DFT results

formula  space group  theory  remark  E_mix (ref. SrGeF and SrSiF, both R-3m) [meV/atom]
monoclinic ordered SrSi0.5Ge0.5F  Cm, No. 8  MS2  doubtful: it includes the strain energy of another functional's geometry  11.04